SnSi7 in I-42m, No. 121 / GW (G₀W₀@PBE) / theoretical minimum direct energy gap: 1.076 eV